Relaxed structures from a DFT study of these cases:
- C on O's site with added H near the interface of amorphous Al2O3 on bixbyite In2O3(001)
- C on O's site near the interface of amorphous Al2O3 on bixbyite In2O3(001)

They can include metastable forms and reference structures, such as a clean host or a free molecule. Learned potentials proposed many of the starting structures, and made any amorphous part.

A periodic cell (Al44CIn48O137, charge +5, net moment 1 μB), relaxed in r2SCAN:
230
Lattice="10.1571 0 0 0 10.1571 0 0 0 26.5713" pbc="T T T"
O 1.593 1.055 0.017
O 6.58 4.009 0.107
O 1.985 4.464 0.293
O 3.88 9.424 0.321
In 0.053 5.041 0.757
In 2.682 7.737 0.816
In 7.913 2.683 1.049
In 7.529 7.725 1.04
In 0.214 9.753 0.993
In 5.269 5.374 1.085
In 5.291 0.55 1.182
In 2.72 2.724 1.209
O 9.348 1.199 2.051
O 1.141 6.344 2.065
O 6.276 9.077 2.104
O 4.223 4.01 2.221
O 3.968 6.797 2.282
O 8.873 4.138 2.395
O 6.73 6.298 2.443
O 9.034 8.607 2.405
O 1.705 9.088 2.413
O 3.709 1.271 2.561
O 6.537 1.736 2.586
O 1.679 3.38 3.048
In 2.651 5.254 3.137
In 7.822 0.09 3.174
In 9.97 2.643 3.539
In 0.432 7.681 3.523
In 5.469 7.742 3.554
In 4.983 2.683 3.676
In 2.642 0.098 3.927
In 7.828 5.222 3.881
O 8.661 1.263 4.774
O 6.496 3.718 4.781
O 1.69 6.255 4.802
O 9.064 6.794 4.764
O 6.818 9.207 4.787
O 1.231 1.511 4.907
O 3.765 4.298 4.918
O 4.019 8.753 4.885
O 6.287 6.505 5.149
O 9.26 4.004 5.192
O 1.216 9.002 5.2
O 4.067 1.444 5.275
In 2.439 2.956 5.683
In 10.072 0.301 6.01
In 5.366 10.126 5.992
In 7.857 2.729 6.127
In 5.313 4.99 6.13
In 2.634 7.626 6.058
In 7.676 7.751 6.136
In 0.089 5.603 6.155
O 6.485 1.414 7.162
O 1.297 4.085 7.163
O 4.055 6.405 7.243
O 9.021 9.068 7.164
O 6.78 4.202 7.51
O 8.674 6.357 7.527
O 9.31 1.64 7.573
O 1.279 6.88 7.585
O 6.152 8.837 7.555
O 2.51 1.774 7.719
O 3.962 3.469 7.854
C 3.448 2.394 8.329
In 7.718 0.106 8.433
In 2.523 5.405 8.5
In 0.433 2.78 8.77
In 5.975 2.752 8.8
In 4.917 7.715 8.827
In 9.854 7.757 8.76
In 7.775 5.292 9.132
In 2.474 10.03 9.072
O 3.942 1.906 9.414
O 9.052 3.643 9.864
O 6.434 6.817 9.886
O 1.245 8.599 9.947
O 8.696 9.191 9.94
O 6.728 1.211 9.986
O 1.692 4.103 9.96
O 3.621 6.423 9.989
O 1.303 1.304 10.2
O 4.087 9.247 10.188
O 9.187 6.412 10.33
O 6.405 4.078 10.353
In 2.566 2.686 11.445
In 7.807 2.708 11.393
In 0.101 4.906 11.381
In 5.242 5.586 11.384
In 7.751 7.746 11.389
In 2.67 7.801 11.414
In 0.109 9.969 11.369
In 5.22 0.438 11.457
O 4.083 4.005 12.159
O 1.221 6.44 12.336
O 6.286 9.061 12.269
O 9.205 1.368 12.365
O 6.416 1.782 12.641
O 1.735 9.262 12.598
O 3.628 1.301 12.681
O 8.733 4.133 12.681
O 6.793 6.322 12.652
O 4.031 6.846 12.719
O 9.117 8.732 12.674
O 1.3 3.68 12.767
In 7.704 0.089 13.49
In 2.661 5.312 13.497
In 4.921 2.764 13.874
In 0.422 7.696 13.943
In 9.947 2.765 14.003
In 5.469 7.716 14.053
In 7.853 5.317 14.246
In 2.468 0.124 14.333
O 3.781 4.253 14.84
O 8.875 6.989 14.927
O 6.949 8.954 14.915
O 4.111 9.096 14.95
O 5.763 1.253 15.148
O 1.056 1.583 15.131
O 6.701 3.568 15.077
O 1.937 6.532 15.127
O 8.643 1.157 15.183
O 6.032 6.088 15.304
O 0.908 9.194 15.265
O 9.33 4.192 15.396
Al 7.205 1.997 15.798
Al 7.997 8.102 15.991
Al 4.737 0.172 16.067
Al 10.062 0.248 16.128
O 3.306 1.196 16.25
Al 6.076 4.694 16.339
Al 3.197 4.72 16.443
O 1.614 3.927 16.462
Al 1.876 2.116 16.786
Al 0.025 4.735 16.831
Al 1.758 7.116 16.804
O 9.108 9.082 16.961
O 4.695 3.946 17.174
O 0.163 6.45 17.299
O 7.04 7.564 17.346
O 7.523 4.829 17.416
O 7.303 2.063 17.541
O 5.636 9.94 17.493
O 0.589 1.105 17.573
O 3.079 6.105 17.562
O 1.474 8.497 17.905
Al 9.854 8.115 18.349
O 9.796 3.902 18.425
Al 7.492 6.275 18.421
O 2.433 2.808 18.513
Al 8.032 3.404 18.493
Al 5.876 8.386 18.461
Al 6.523 0.819 18.698
Al 4.172 3.145 18.669
O 4.185 8.148 18.884
O 5.948 6.443 19.229
Al 2.588 8.723 19.249
Al 0.736 0.694 19.316
Al 3.839 6.367 19.328
O 4.998 1.736 19.383
O 8.79 6.947 19.441
Al 1.115 3.553 19.523
O 6.84 9.387 19.546
O 9.769 9.477 19.631
O 2.438 0.239 19.748
O 6.881 3.878 19.713
O 4.21 4.537 19.722
O 7.718 1.44 19.984
O 2.199 7.211 20.07
O 0.304 2.146 20.259
Al 5.914 5.239 20.614
Al 8.229 9.838 20.643
O 1.836 4.684 20.677
Al 3.945 0.955 20.781
Al 6.522 2.523 20.93
O 4.388 6.315 21.196
Al 8.509 6.801 21.251
Al 1.546 6.297 21.42
O 3.109 2.39 21.534
Al 3.641 4.186 21.529
O 5.574 1.166 21.728
Al 9.355 2.261 21.694
O 7.265 5.686 21.696
O 5.455 3.889 21.797
O 7.851 8.386 21.778
O 3.733 9.448 21.762
O 9.149 0.515 22.034
O 10.009 6.143 21.969
O 7.814 2.958 22.085
Al 3.998 7.695 22.198
O 0.254 3.355 22.65
O 2.359 7.251 22.74
O 1.482 0.904 22.958
Al 1.945 2.761 22.954
Al 6.914 4.205 23.06
O 2.866 4.409 23.138
Al 2.928 10.1 23.184
Al 6.908 8.304 23.315
Al 0.002 0.005 23.379
Al 9.957 4.95 23.375
Al 5.709 1.158 23.47
O 5.193 7.738 23.516
O 0.119 8.489 23.908
O 6.873 10.003 23.984
O 4.085 0.883 24.116
O 8.413 4.679 24.119
O 6.067 5.348 24.147
O 6.172 2.693 24.16
O 7.921 7.367 24.385
Al 1.743 7.596 24.449
O 0.885 5.768 24.564
O 2.501 9.252 24.623
O 1.775 2.944 24.748
O 9.505 0.966 24.787
Al 4.846 6.397 24.858
Al 2.449 4.711 25.052
Al 7.465 5.783 25.184
Al 7.912 0.324 25.346
Al 9.418 7.764 25.332
O 3.138 6.763 25.37
Al 0.485 2.129 25.585
Al 5.341 3.225 25.602
O 4.223 4.606 25.644
Al 3.221 0.407 25.711
O 6.037 6.767 26.25
O 0.846 8.006 26.309
O 8.589 9.112 26.283
O 4.245 1.955 26.436
O 6.964 1.146 26.519
O 9.625 3.171 26.515
O 8.761 6.331 26.462

A periodic cell (Al44CIn48O137, charge +6), relaxed in r2SCAN:
230
Lattice="10.1571 0 0 0 10.1571 0 0 0 26.5713" pbc="T T T"
O 1.602 1.033 0.009
O 6.59 3.988 0.113
O 2.006 4.454 0.301
O 3.887 9.403 0.321
In 0.063 5.03 0.723
In 2.69 7.717 0.805
In 7.929 2.669 1.046
In 7.534 7.712 1.025
In 0.226 9.736 0.982
In 5.275 5.357 1.07
In 5.304 0.53 1.175
In 2.727 2.691 1.192
O 1.143 6.33 2.042
O 9.369 1.182 2.05
O 6.287 9.062 2.1
O 4.233 3.988 2.209
O 3.97 6.777 2.28
O 8.899 4.12 2.393
O 6.737 6.281 2.431
O 9.04 8.589 2.395
O 1.71 9.069 2.421
O 3.728 1.244 2.562
O 6.555 1.718 2.586
O 1.702 3.331 3.032
In 2.645 5.213 3.088
In 7.842 0.078 3.158
In 9.994 2.624 3.535
In 0.431 7.659 3.501
In 5.478 7.723 3.531
In 4.997 2.668 3.654
In 2.651 0.08 3.923
In 7.846 5.207 3.855
O 8.684 1.245 4.774
O 6.513 3.707 4.764
O 1.675 6.191 4.758
O 9.075 6.773 4.756
O 6.844 9.196 4.771
O 1.262 1.498 4.936
O 3.775 4.285 4.917
O 4.036 8.73 4.901
O 6.298 6.507 5.136
O 9.274 3.981 5.197
O 1.239 8.975 5.22
O 4.087 1.417 5.27
In 2.509 2.905 5.719
In 10.094 0.294 6.016
In 2.647 7.541 5.972
In 5.407 10.122 5.96
In 7.862 2.713 6.11
In 5.333 4.987 6.091
In 0.098 5.566 6.138
In 7.697 7.744 6.113
O 6.488 1.415 7.16
O 1.347 4.019 7.184
O 4.059 6.392 7.239
O 9.019 9.073 7.164
O 6.76 4.219 7.501
O 8.684 6.353 7.518
O 1.283 6.843 7.519
O 6.159 8.839 7.538
O 9.306 1.644 7.582
O 3.917 3.231 7.76
O 2.55 1.459 7.884
In 7.73 0.127 8.431
C 3.428 2.233 8.393
In 2.521 5.42 8.49
In 9.869 7.769 8.718
In 0.39 2.838 8.772
In 5.96 2.771 8.777
In 4.943 7.712 8.806
In 7.759 5.323 9.122
O 3.89 1.992 9.585
In 2.456 0.086 9.711
O 1.325 8.563 9.78
O 9.021 3.699 9.868
O 6.446 6.848 9.899
O 6.744 1.255 9.974
O 1.662 4.195 9.978
O 3.632 6.447 9.977
O 8.727 9.223 9.95
O 4.216 9.305 10.088
O 1.12 1.506 10.344
O 6.36 4.111 10.332
O 9.187 6.462 10.32
In 7.78 2.76 11.389
In 0.068 4.968 11.397
In 5.236 5.63 11.389
In 2.601 7.743 11.39
In 7.751 7.773 11.4
In 10.144 10.015 11.429
In 5.258 0.493 11.458
In 2.558 2.844 11.498
O 4.075 4.106 12.224
O 1.919 9.562 12.195
O 6.303 9.108 12.274
O 9.126 1.405 12.418
O 1.174 6.515 12.393
O 6.395 1.851 12.642
O 3.649 1.408 12.657
O 8.704 4.18 12.678
O 6.765 6.365 12.669
O 3.994 6.896 12.717
O 9.114 8.721 12.721
O 1.27 3.792 12.81
In 7.652 0.134 13.543
In 2.661 5.377 13.573
In 4.912 2.8 13.91
In 9.925 2.806 14.011
In 0.318 7.613 14.05
In 5.443 7.735 14.059
In 2.468 0.199 14.205
In 7.785 5.307 14.257
O 3.756 4.263 14.888
O 6.917 8.957 14.93
O 4.079 9.156 14.874
O 8.79 6.95 14.988
O 0.826 9.329 14.993
O 5.79 1.248 15.124
O 1.072 1.643 15.097
O 6.67 3.589 15.104
O 8.636 1.19 15.202
O 1.903 6.61 15.152
O 5.978 6.099 15.325
O 9.291 4.203 15.404
Al 7.198 2.023 15.818
Al 4.721 0.19 16.038
Al 7.958 8.117 16.014
Al 10.063 0.273 16.071
O 3.316 1.247 16.193
Al 6.067 4.717 16.383
O 1.582 3.941 16.462
Al 3.206 4.637 16.518
Al 1.871 2.122 16.759
Al 10.14 4.718 16.851
Al 1.779 7.036 16.874
O 9.158 9.062 16.898
O 4.719 3.905 17.207
O 0.162 6.427 17.323
O 7.528 4.833 17.437
O 7.037 7.573 17.373
O 0.602 1.09 17.535
O 5.611 9.941 17.475
O 7.283 2.066 17.551
O 3.099 6.05 17.589
O 1.488 8.487 17.857
Al 9.859 8.11 18.329
O 9.783 3.882 18.439
Al 7.489 6.277 18.447
O 2.438 2.821 18.491
Al 8.022 3.386 18.523
Al 5.858 8.394 18.46
Al 6.505 0.818 18.696
Al 4.178 3.124 18.704
O 4.175 8.134 18.873
O 5.933 6.425 19.232
Al 2.582 8.716 19.232
Al 0.737 0.692 19.29
O 4.987 1.706 19.39
Al 3.856 6.357 19.351
O 8.795 6.952 19.445
Al 1.117 3.547 19.526
O 6.829 9.39 19.537
O 9.764 9.478 19.593
O 2.433 0.23 19.729
O 6.862 3.866 19.724
O 4.21 4.521 19.746
O 7.717 1.441 19.971
O 2.185 7.203 20.05
O 0.312 2.133 20.249
Al 5.914 5.227 20.63
Al 8.23 9.833 20.63
O 1.837 4.676 20.679
Al 3.946 0.936 20.787
Al 6.528 2.51 20.944
O 4.389 6.314 21.2
Al 8.516 6.797 21.256
Al 1.544 6.292 21.41
O 3.112 2.375 21.533
Al 3.646 4.168 21.543
O 5.58 1.153 21.73
Al 9.369 2.25 21.693
O 7.272 5.68 21.694
O 5.461 3.878 21.814
O 7.851 8.384 21.768
O 3.728 9.44 21.756
O 9.159 0.502 22.017
O 10.013 6.135 21.971
O 7.827 2.947 22.085
Al 4 7.69 22.203
O 0.265 3.343 22.65
O 2.361 7.238 22.732
O 1.484 0.893 22.963
Al 1.953 2.747 22.962
Al 6.924 4.186 23.068
O 2.875 4.393 23.146
Al 2.929 10.09 23.183
Al 6.912 8.298 23.308
Al 9.965 4.938 23.374
Al 0.003 10.148 23.369
Al 5.714 1.145 23.473
O 5.198 7.731 23.515
O 0.129 8.477 23.901
O 6.878 9.992 23.983
O 4.088 0.872 24.113
O 8.422 4.667 24.118
O 6.076 5.337 24.144
O 6.186 2.677 24.164
O 7.929 7.36 24.374
Al 1.749 7.578 24.441
O 0.889 5.754 24.57
O 2.516 9.229 24.618
O 9.509 0.953 24.778
O 1.785 2.933 24.755
Al 4.856 6.388 24.852
Al 2.465 4.7 25.054
Al 7.475 5.779 25.172
Al 7.919 0.312 25.341
Al 9.426 7.755 25.323
O 3.144 6.739 25.361
Al 0.492 2.109 25.575
Al 5.354 3.205 25.606
O 4.239 4.588 25.648
Al 3.231 0.383 25.706
O 6.045 6.757 26.244
O 0.854 7.995 26.304
O 8.598 9.1 26.277
O 4.257 1.931 26.434
O 6.976 1.13 26.522
O 9.639 3.152 26.51
O 8.767 6.321 26.452

A periodic cell (Al44CIn48O137, charge +4), relaxed in r2SCAN:
230
Lattice="10.1571 0 0 0 10.1571 0 0 0 26.5713" pbc="T T T"
O 1.585 1.082 0.014
O 6.569 4.034 0.102
O 1.968 4.493 0.27
O 3.875 9.447 0.317
In 0.049 5.053 0.799
In 2.675 7.757 0.83
In 0.206 9.775 0.999
In 7.9 2.701 1.054
In 5.262 5.398 1.1
In 7.528 7.741 1.054
In 5.28 0.571 1.187
In 2.713 2.767 1.209
O 9.334 1.218 2.053
O 1.144 6.363 2.089
O 6.27 9.097 2.106
O 4.215 4.036 2.232
O 3.965 6.814 2.286
O 8.85 4.155 2.401
O 9.033 8.624 2.412
O 1.706 9.111 2.395
O 6.724 6.318 2.451
O 3.696 1.301 2.559
O 6.526 1.754 2.586
O 1.635 3.438 2.983
In 7.811 0.105 3.188
In 2.651 5.286 3.195
In 9.967 2.664 3.547
In 0.441 7.707 3.544
In 5.459 7.763 3.569
In 4.97 2.696 3.687
In 2.639 0.116 3.924
In 7.819 5.24 3.898
O 8.661 1.279 4.774
O 6.485 3.73 4.787
O 9.068 6.803 4.768
O 6.807 9.219 4.797
O 1.233 1.551 4.897
O 3.753 4.287 4.924
O 1.725 6.33 4.853
O 4.006 8.77 4.867
O 9.253 4.021 5.194
O 6.287 6.511 5.152
O 1.188 9.04 5.161
O 4.065 1.449 5.282
In 2.46 2.942 5.748
In 10.078 0.323 6.014
In 5.333 10.107 6.024
In 7.85 2.737 6.131
In 5.302 5.003 6.142
In 7.68 7.758 6.144
In 0.106 5.612 6.159
In 2.61 7.752 6.174
O 6.482 1.402 7.158
O 1.283 4.079 7.17
O 9.045 9.063 7.163
O 4.054 6.386 7.252
O 6.785 4.19 7.509
O 8.664 6.354 7.531
O 9.297 1.641 7.566
O 1.252 6.841 7.621
O 6.178 8.818 7.558
O 2.499 1.827 7.749
O 3.988 3.479 7.883
In 7.725 0.089 8.42
C 3.453 2.403 8.362
In 2.526 5.376 8.502
In 0.457 2.723 8.781
In 5.978 2.733 8.797
In 4.905 7.707 8.822
In 9.85 7.733 8.781
In 2.496 9.805 8.826
In 7.785 5.268 9.126
O 3.961 1.903 9.43
O 9.066 3.607 9.861
O 6.43 6.795 9.875
O 8.684 9.165 9.937
O 6.738 1.185 9.978
O 1.694 4.067 9.967
O 3.621 6.385 9.995
O 1.235 8.551 9.998
O 1.338 1.216 10.148
O 4.062 9.204 10.221
O 9.186 6.374 10.349
O 6.43 4.052 10.351
In 0.139 9.949 11.33
In 5.216 0.395 11.422
In 2.569 2.587 11.403
In 7.819 2.673 11.383
In 0.11 4.853 11.374
In 5.245 5.552 11.356
In 7.752 7.721 11.378
In 2.687 7.792 11.407
O 4.085 3.944 12.101
O 6.295 9.034 12.268
O 9.219 1.333 12.354
O 1.23 6.388 12.366
O 6.416 1.744 12.623
O 6.805 6.283 12.638
O 3.636 1.238 12.692
O 1.312 3.593 12.748
O 8.75 4.085 12.686
O 4.041 6.815 12.707
O 9.127 8.724 12.661
O 1.704 9.189 12.674
In 2.7 5.224 13.418
In 7.704 0.072 13.479
In 4.929 2.712 13.862
In 0.424 7.685 13.884
In 9.972 2.703 14.011
In 5.499 7.683 14.024
In 7.87 5.276 14.236
In 2.53 0.047 14.341
O 3.797 4.191 14.794
O 8.911 6.962 14.899
O 6.98 8.915 14.899
O 4.159 9.046 14.978
O 5.803 1.213 15.145
O 1.065 1.416 15.105
O 6.71 3.54 15.076
O 8.677 1.115 15.181
O 2.13 6.299 15.231
O 6.065 6.079 15.285
O 9.353 4.158 15.389
O 1.095 8.928 15.437
Al 7.241 1.973 15.795
Al 8.017 8.064 15.981
Al 4.774 0.146 16.076
Al 10.15 0.162 16.14
O 3.334 1.167 16.245
Al 6.046 4.68 16.313
Al 3.099 4.907 16.307
O 1.624 3.882 16.437
Al 1.733 7.267 16.723
Al 1.919 2.106 16.794
Al 0.066 4.749 16.804
O 9.133 9.056 16.94
O 4.624 4.04 17.134
O 0.171 6.484 17.245
O 7.5 4.831 17.394
O 7.057 7.572 17.351
O 7.309 2.064 17.54
O 5.645 9.929 17.515
O 0.619 1.088 17.562
O 3.018 6.179 17.6
O 1.45 8.53 17.988
O 9.797 3.93 18.404
Al 7.499 6.268 18.413
Al 9.853 8.109 18.371
O 2.425 2.799 18.523
Al 8.03 3.426 18.47
Al 5.881 8.368 18.498
Al 4.152 3.203 18.617
Al 6.513 0.831 18.707
O 4.181 8.166 18.93
Al 0.731 0.699 19.312
Al 3.76 6.379 19.319
O 5.983 6.492 19.254
Al 2.588 8.744 19.302
O 4.992 1.789 19.364
O 8.803 6.939 19.442
Al 1.107 3.566 19.507
O 6.832 9.403 19.567
O 9.741 9.499 19.634
O 6.896 3.914 19.706
O 4.207 4.569 19.706
O 2.432 0.268 19.771
O 7.705 1.46 19.992
O 2.182 7.241 20.122
O 0.285 2.162 20.242
Al 5.903 5.273 20.607
O 1.827 4.706 20.657
Al 8.219 9.857 20.654
Al 3.934 0.998 20.769
Al 6.508 2.556 20.916
O 4.365 6.32 21.2
Al 8.503 6.811 21.252
O 3.099 2.422 21.534
Al 3.634 4.218 21.515
Al 1.542 6.3 21.454
O 5.557 1.197 21.718
Al 9.335 2.28 21.679
O 7.253 5.705 21.706
O 5.445 3.914 21.784
O 7.851 8.397 21.785
O 3.727 9.467 21.763
O 9.138 0.537 22.039
O 9.999 6.154 21.979
O 7.798 2.979 22.082
Al 3.986 7.711 22.197
O 0.236 3.375 22.636
O 2.353 7.274 22.762
O 1.474 0.925 22.95
Al 1.928 2.787 22.941
Al 6.903 4.23 23.056
O 2.835 4.447 23.117
Al 2.921 10.122 23.182
Al 6.903 8.315 23.32
Al 10.152 0.03 23.384
Al 9.942 4.963 23.383
Al 5.702 1.179 23.462
O 5.186 7.753 23.514
O 0.105 8.515 23.914
O 6.867 10.021 23.979
O 4.08 0.903 24.114
O 8.4 4.69 24.126
O 6.157 2.716 24.154
O 6.059 5.367 24.15
O 7.912 7.378 24.394
Al 1.734 7.626 24.465
O 0.872 5.794 24.559
O 2.486 9.285 24.626
O 1.757 2.97 24.733
O 9.496 0.991 24.79
Al 4.835 6.412 24.865
Al 2.429 4.739 25.047
Al 7.455 5.791 25.2
Al 7.904 0.341 25.347
Al 9.41 7.776 25.339
O 3.131 6.794 25.379
Al 0.476 2.156 25.589
Al 5.328 3.25 25.597
O 4.206 4.627 25.628
Al 3.212 0.435 25.715
O 6.029 6.781 26.256
O 0.84 8.022 26.308
O 8.58 9.129 26.284
O 4.235 1.983 26.435
O 6.951 1.168 26.514
O 9.614 3.194 26.52
O 8.757 6.343 26.474

A periodic cell (Al44CIn48O137, charge +5, net moment 1 μB), relaxed in r2SCAN:
230
Lattice="10.1571 0 0 0 10.1571 0 0 0 26.5713" pbc="T T T"
O 1.602 1.092 0.057
O 6.556 4.007 0.133
O 1.991 4.467 0.325
O 3.873 9.491 0.377
In 0.041 5.071 0.7
In 2.692 7.771 0.76
In 7.925 2.693 1.008
In 5.272 5.423 1.038
In 7.533 7.74 1.026
In 0.182 9.75 0.951
In 5.322 0.573 1.209
In 2.712 2.732 1.254
O 9.326 1.192 2.009
O 1.099 6.366 2.031
O 6.297 9.095 2.102
O 4.202 4.068 2.183
O 3.981 6.84 2.23
O 1.68 9.049 2.322
O 8.88 4.146 2.372
O 6.746 6.295 2.423
O 9.037 8.602 2.392
O 6.573 1.754 2.568
O 3.784 1.34 2.794
In 2.645 5.331 3.028
O 1.662 3.453 3.15
In 7.841 0.076 3.2
In 9.889 2.615 3.509
In 0.414 7.663 3.519
In 5.114 2.845 3.595
In 5.517 7.73 3.551
In 2.575 10.147 3.818
In 7.872 5.234 3.884
O 1.201 1.429 4.713
O 8.649 1.25 4.788
O 6.6 3.731 4.779
O 1.777 6.162 4.797
O 9.117 6.753 4.775
O 4.062 8.811 4.792
O 6.885 9.12 4.778
O 3.909 4.068 4.952
O 6.321 6.475 5.144
O 9.346 3.947 5.229
O 1.247 8.95 5.154
In 2.147 3.145 5.367
In 10.126 0.322 6.041
O 3.602 1.31 5.987
In 2.683 7.609 6.031
In 5.472 9.927 6.08
In 7.846 2.704 6.206
In 5.342 4.983 6.17
In 0.12 5.577 6.205
In 7.747 7.691 6.194
C 3.012 0.669 6.914
O 6.391 1.345 7.113
O 1.44 4.007 7.153
O 4.083 6.432 7.222
O 9.108 9.053 7.163
O 1.903 1.039 7.439
O 3.565 9.746 7.389
O 8.701 6.276 7.536
O 9.265 1.675 7.563
O 6.641 4.074 7.576
O 1.307 6.857 7.554
O 6.326 8.703 7.601
In 7.788 0.133 8.443
In 2.566 5.419 8.514
In 0.472 2.78 8.772
In 9.932 7.77 8.796
In 5.673 2.637 8.872
In 4.98 7.702 8.879
In 7.766 5.231 9.15
In 2.636 0.149 9.466
O 3.984 1.818 9.833
O 6.827 1.245 9.943
O 9.09 3.666 9.852
O 1.694 4.165 9.933
O 6.49 6.789 9.915
O 1.361 8.698 9.873
O 8.757 9.196 9.942
O 3.673 6.397 9.99
O 1.198 1.426 10.287
O 6.374 4.046 10.335
O 9.218 6.427 10.314
O 4.176 9.146 10.255
In 5.223 0.539 11.416
In 7.826 2.724 11.355
In 2.694 2.766 11.389
In 0.134 4.926 11.374
In 5.301 5.594 11.413
In 2.7 7.805 11.397
In 7.778 7.783 11.39
In 0.105 9.996 11.385
O 4.135 4.071 12.225
O 6.314 9.138 12.241
O 1.249 6.474 12.337
O 9.199 1.391 12.384
O 6.427 1.841 12.628
O 1.771 9.306 12.552
O 1.357 3.708 12.736
O 8.759 4.158 12.665
O 6.835 6.37 12.668
O 4.061 6.878 12.72
O 9.138 8.754 12.69
O 3.635 1.353 12.772
In 7.694 0.143 13.483
In 2.7 5.335 13.496
In 4.938 2.788 13.894
In 0.451 7.725 13.938
In 9.99 2.794 13.969
In 5.491 7.767 14.036
In 7.89 5.343 14.241
In 2.506 0.173 14.296
O 3.829 4.31 14.865
O 8.916 7.008 14.943
O 6.975 8.984 14.905
O 4.129 9.131 14.967
O 1.086 1.619 15.129
O 6.731 3.605 15.085
O 1.965 6.545 15.137
O 8.677 1.186 15.188
O 5.814 1.281 15.154
O 6.072 6.144 15.304
O 0.958 9.225 15.253
O 9.367 4.211 15.39
Al 7.251 2.037 15.8
Al 8.02 8.131 15.976
Al 4.76 0.219 16.06
Al 10.096 0.283 16.105
O 3.35 1.26 16.264
Al 6.085 4.739 16.318
Al 3.22 4.777 16.445
O 1.648 3.967 16.481
Al 1.903 2.152 16.772
Al 0.059 4.778 16.816
Al 1.788 7.166 16.794
O 9.142 9.108 16.945
O 4.72 3.999 17.189
O 0.199 6.49 17.309
O 7.057 7.619 17.346
O 7.534 4.877 17.409
O 5.65 9.995 17.499
O 0.617 1.136 17.564
O 7.341 2.102 17.551
O 3.109 6.159 17.572
O 1.502 8.539 17.906
Al 9.88 8.145 18.33
O 9.817 3.949 18.42
Al 7.498 6.322 18.409
Al 5.892 8.445 18.442
O 2.453 2.831 18.527
Al 8.052 3.469 18.47
Al 6.555 0.861 18.695
Al 4.189 3.175 18.66
O 4.215 8.194 18.906
O 5.954 6.461 19.224
Al 2.611 8.757 19.247
Al 0.761 0.726 19.299
Al 3.883 6.402 19.316
O 5.032 1.783 19.402
O 8.802 6.975 19.436
Al 1.129 3.585 19.51
O 6.863 9.421 19.538
O 9.794 9.507 19.624
O 6.913 3.902 19.719
O 4.225 4.562 19.728
O 2.461 0.271 19.757
O 7.741 1.457 20.011
O 2.228 7.253 20.085
O 0.32 2.176 20.252
Al 5.93 5.254 20.603
Al 8.255 9.861 20.627
O 1.845 4.709 20.685
Al 3.951 0.988 20.777
Al 6.525 2.54 20.919
O 4.404 6.333 21.202
Al 8.52 6.822 21.235
Al 1.555 6.326 21.409
O 3.12 2.418 21.545
Al 3.65 4.219 21.523
O 5.572 1.191 21.736
Al 9.347 2.28 21.664
O 7.275 5.712 21.697
O 5.465 3.912 21.797
O 7.867 8.411 21.762
O 3.742 9.481 21.782
O 9.169 0.537 22.032
O 10.02 6.168 21.971
O 7.812 2.971 22.096
Al 3.997 7.723 22.174
O 0.253 3.361 22.655
O 2.369 7.269 22.748
Al 1.951 2.782 22.944
O 1.506 0.925 22.979
Al 6.916 4.23 23.044
O 2.873 4.43 23.145
Al 2.955 10.13 23.208
Al 6.91 8.34 23.278
Al 0.021 0.03 23.365
Al 9.965 4.963 23.361
Al 5.72 1.192 23.469
O 5.195 7.77 23.501
O 0.139 8.512 23.889
O 6.881 10.03 23.966
O 8.417 4.711 24.108
O 6.066 5.371 24.137
O 4.107 0.914 24.155
O 6.175 2.721 24.175
O 7.926 7.407 24.349
Al 1.75 7.623 24.44
O 0.891 5.766 24.577
O 2.518 9.282 24.654
O 9.526 0.97 24.799
O 1.8 2.952 24.753
Al 4.851 6.438 24.823
Al 2.457 4.712 25.042
Al 7.471 5.836 25.137
Al 7.915 0.341 25.326
Al 9.419 7.788 25.297
O 3.151 6.796 25.369
Al 0.501 2.144 25.577
Al 5.334 3.241 25.611
O 4.221 4.627 25.643
Al 3.232 0.449 25.733
O 6.045 6.81 26.217
O 0.841 8.013 26.277
O 8.585 9.124 26.263
O 8.753 6.358 26.429
O 6.959 1.155 26.5
O 4.242 1.981 26.503
O 9.631 3.194 26.486
